| Formula | Space group | System | Method | Result |
|---|---|---|---|---|
| R8 germanium | R$\bar{3}$ | - | r²SCAN | density of states within about 0.2 eV of the Fermi level 0.068 states/eV per atom; energy relative to the P63/mmc structure 166.0 meV/atom |
| HfW2MoN4 | P-3m1 | -1.5% biaxial strain in the (10-10) plane | GGA-PBE | density of states within about 0.2 eV of the Fermi level 0.357 states/eV per atom; energy relative to the unstrained cell 10.58 meV/atom; mean in-plane stress, positive in tension -10.61 GPa |
| Fe$_{3}$GaN | Pm$\bar{3}$m | - | WC | density of states within about 0.2 eV of the Fermi level 1.066 states/eV per atom |
| HfN (hafnium mononitride) | P6$_{3}$/mmc | at 5 GPa, started as P63/mmc | DFT-LDA | density of states within about 0.2 eV of the Fermi level 0.250 states/eV per atom |
| W2MoGe3Si3 | Cm | +1.5% uniaxial strain along [001] | GGA-PBEsol | density of states within about 0.2 eV of the Fermi level 0.155 states/eV per atom; energy relative to the unstrained cell 4.051 meV/atom; uniaxial stress, positive in tension 6.054 GPa |
| Nb | Im-3m | - | GGA-PBEsol | density of states within about 0.2 eV of the Fermi level 1.495 states/eV per atom; mean Fermi velocity 5.695 10⁵ m/s |
| ordered In$_{0.5}$Al$_{0.5}$P$_{0.5}$Sb$_{0.5}$ | P3m1 | - | r²SCAN | density of states within about 0.2 eV of the Fermi level 0.035 states/eV per atom |
| PdCuAl$_{4}$ | P4/mmm | - | vdW-DF | density of states within about 0.2 eV of the Fermi level 0.340 states/eV per atom |